Calculated properties

CrPt5 (space group P4/mmm) was studied in MS-B86bl (remark: doubtful: it includes the strain energy of another functional's geometry), where its formation energy equals -0.12 eV/atom. Within DFT (PBEsol), BaLaO6SrTa (space group Cm) is found to have a volume of 15.4 Å³/atom. Cd5S4Te2Zn (space group P3m1) was studied in vdW-DF3-opt1, where its volume equals 26.8 Å³/atom. Mg3ZnSe4 (space group R-3m) was studied in r2SCAN meta-GGA, where its mean electron effective mass equals 0.28 m_e.